First-principles data

Compound; Space group; Case; Theory; Remark; Effective mass of electrons [m0]
MnSb2F12; P-1; sheet, 1 layer; rVV10; -; 0.87
Al2 Bi1 O6 Sc1; R3, No. 146; -; WC; -; 0.54
Ge1 Mg2 O4; I-42d, No. 122; -; PBEsol; -; 0.35
Cd1 O3 Sn1; C2/m, No. 12; -; PBE; -; 0.20
ordered Sn0.5Si0.5O2; F222, No. 22; -; PBE; -; 0.60
Al1 O3 Sc1; R-3, No. 148; -; PBE; -; 2.46
Al1 In1 N8 Sc6; P2, No. 3; -; TPSS; doubtful; 0.34
Ba1 Hf1 O6 Pb1 Sn1; I-4, No. 82; -; optB86b-vdW; -; 0.42
Lu1 Nb1 O8 Si2; I-4m2, No. 119; -; r2SCAN; doubtful; 2.35
Ge1 O7 Sc2 Si1; Cm, No. 8; -; revPBE; -; 2.55
ordered AlP0.5As0.5; Pm, No. 6; -; PBEsol; -; 0.31
Sc2S2Se; I-4m2; -; r2SCAN; -; 0.35
MgZnI4; P2/m; -; rev-vdW-DF2; -; 0.51
Bi1 Na2 O4 Sb1; C2, No. 5; -; PBE; -; 0.44
Ge1 Hf1 O8 Si1 Zr1; P2, No. 3; -; PBE; -; 0.68
Al5GaSe3S3; -; sheet; RPBE; doubtful; 0.54
CsCrAsPTe7; P1; -; PBE; doubtful: the gap is so narrow that the bands may be inverted; 0.35
ZrO2; P42/nmc; -; PBE; -; 0.79
Al2 B1 Ga1 N4; Pm, No. 6; -; LDA; -; 0.36
S2 Sb2 Te1; Cm, No. 8; -; LDA; -; 0.17
Cl2 Cs1 I1 Sn1; P4/mmm, No. 123; -; optB88-vdW; -; 0.12
CaMgH4; I41md; -; PBEsol; doubtful; 0.60
Mo1 O8 V2; Cm, No. 8; 2D slab, 1-layer-thick film; rVV10; -; 0.99
AlInGaAs3; Cc; -; r2SCAN; -; 0.07
Cd1 O6 Sn2 Zn1; R3, No. 146; -; PBE; -; 0.17
ScIn2Ga3N6; Cm; -; PBE; -; 0.14
ordered GaTe0.5S0.5; R3m, No. 160; 2D slab, 2L; SCAN; -; 0.20
Al1 B5 N1 P5; P31m, No. 157; -; PBEsol+D3; -; 0.33
Ag2 O2 Sr1; I4_1/amd, No. 141; -; PBEsol; -; 0.99
Al1 Ga2 Li3 O3 S3; P1, No. 1; -; PBE+D3(BJ); -; 0.84
Mo1 S1 Se1; P6_3mc, No. 186; 2D slab, 1-layer-thick film; PBE+D3(BJ); doubtful; 0.55
Al1 N4 Sc2 Y1; P2/m, No. 10; -; vdW-DF-cx; doubtful: the gap is so narrow that the bands may be inverted; 0.19